Computed values

Formula; Symmetry; System; Method; Average DOS within approximately ±0.4 eV of the Fermi level [states/eV per atom]
Pt3Ni5GeSi3; Pm; neutral Si vacancy (next to 6 Ni and 3 Pt), 24-atom cell; r2SCAN; 0.489